Simulation summary

compound & case & functional & remark & initial-state Ga 1s core-level binding energy shift relative to the Ga average in the defect-free film [eV] & initial-state contribution to the Ga 1s binding energy shift, referenced to the same atom with no defect present [eV] \\
\hline
a-In–Ga–Zn–O with cation ratio In:Ga:Zn = 1:4:1 & Ga atom (neighbours O at 1.86, 1.87 and 1.90 Å; H at 1.55 Å; nearest metal Zn at 2.96 Å; 1.55 Å from the defect) at an O vacancy holding one H (charge +1; as H on metal; the missing O was bonded to 1 In and 3 Ga; nearest metals Ga at 1.9 Å, Ga at 2.1 Å, Ga at 2.5 Å, In at 2.5 Å and Ga at 3.2 Å) & DFT-r2SCAN & not checked against measurements; a learned potential made the glass; without the cell's charged background, about 0.2 eV higher per unit of positive charge; with the core hole its sign may differ & 0.50 & 0.14 \\
amorphous In-Ga-O with In:Ga = 1:2 & Ga atom (bonded to 4 O; 3.84 Å from the defect) at an O vacancy (charge +2; the missing O was bonded to 1 In and 2 Ga; nearest metals Ga at 1.7 Å, Ga at 2.0 Å, In at 2.5 Å, Ga at 3.0 Å and Ga at 3.0 Å) & DFT-r2SCAN & not checked against measurements; a learned potential made the glass; without the cell's charged background, about 0.2 eV higher per unit of positive charge; with the core hole its sign may differ & 0.20 & 0.06 \\
amorphous Ga-Zn-O with Ga:Zn = 1:5 & Ga atom (bonded to 4 O; 3.45 Å from the defect) at interstitial H (charge -1; as a hydroxyl; nearest metals Zn at 2.3 Å, Zn at 2.5 Å, Zn at 2.8 Å, Zn at 3.0 Å and Zn at 3.4 Å) & DFT-r2SCAN & not checked against measurements; a learned potential made the glass; metals trap two of the electrons, and in HSE06 such forms are almost never as stable as charge +1; includes a lasting rearrangement of the glass; without the cell's charged background, about 0.2 eV higher per unit of positive charge; with the core hole its sign may differ & -0.03 & -0.04 \\